amorphous SiO2 with 4.1 OH per nm², reaction benzotriazole → C6H4N3* + H* (by N-H scission, opening one of the surface's Si-O bonds), 1.45 nm² cell by r2SCAN+rVV10 (remark: one patch of a glass that a learned potential made; the slab has a lower form) → product-state length of the newly formed H–O bond 0.98 Å, product-state length of the newly formed N–Si bond 1.81 Å
Cu2O(100) with bridging OH at an areal density of 5.6/nm², standing in for copper's native oxide, reaction Ru(cymene)(chd) → C16H21Ru* + H* (by C-H scission; Ru(cymene)(chd) = (1,3-cyclohexadiene)(p-cymene)ruthenium), slab cell with a surface area of 1.43 nm² by r2SCAN+rVV10 → product-state length of the newly formed H–O bond 1.01 Å, product-state length of the newly formed C–Cu bond 1.89 Å
amorphous WO3 with 4.1 OH per nm² (a model of tungsten's native oxide), reaction Ru(cymene)(chd) → C16H21Ru* + H* (by C-H scission; Ru(cymene)(chd) = (1,3-cyclohexadiene)(p-cymene)ruthenium), 1.46 nm² cell by r2SCAN+rVV10 (remark: one patch of a glass that a learned potential made) → product-state length of the newly formed H–O bond 0.97 Å, product-state length of the newly formed C–W bond 2.12 Å
a-Al2O3 (7.2 OH/nm²), reaction MeSH → SMe* + H* (by S-H scission; MeSH = methanethiol), slab cell with a surface area of 1.11 nm² by r2SCAN+rVV10 (remark: one patch of a glass that a learned potential made; the slab has a lower form) → product-state length of the newly formed H–O bond 0.98 Å, product-state length of the newly formed S–Al bond 2.23 Å
a-HfO2 (6.7 OH/nm²), reaction C6H13S* → C6H12 + S* + H* at a full inhibitor layer of hexanethiol (bound by HexSH + OH* → C6H13S* + H2O; 4.2 per nm²), slab cell with a surface area of 1.19 nm² by r2SCAN+rVV10 (remark: one patch of a glass that a learned potential made) → product-state length of the newly formed H–O bond 1.00 Å
a-TiO2 (4.1 OH/nm²), reaction C5H13O2Si* + H2 → C5H14O2Si + H* at a full inhibitor layer of trimethoxy(propyl)silane (bound by Si(nPr)(OMe)3 + H* → SiC5H13O2* + CH4O; 2.0 per nm²), slab cell with a surface area of 1.46 nm² by r2SCAN+rVV10 (remark: one patch of a glass that a learned potential made) → product-state length of the newly formed H–O bond 0.96 Å
native oxide of molybdenum, modeled as amorphous MoO3 with 4.1 OH per nm², reaction Hacac → acac* + H* (by O-H scission; Hacac = acetylacetone (enol)), slab cell with a surface area of 1.46 nm² by r2SCAN+rVV10 (remark: one patch of a glass that a learned potential made; the product is barely a minimum) → product-state length of the newly formed H–O bond 1.05 Å, product-state length of the newly formed O–Mo bond 1.91 Å
amorphous Ta2O5 with 4.7 OH per nm², reaction C3H9Si* + H2O → C3H10OSi + H* at a full inhibitor layer of (dimethylamino)trimethylsilane (bound by SiMe3(NMe2) + H* → SiC3H9* + C2H7N; 3.9 per nm²), 1.27 nm² cell by r2SCAN+rVV10 (remark: one patch of a glass that a learned potential made; the slab has a lower form) → product-state length of the newly formed H–O bond 0.96 Å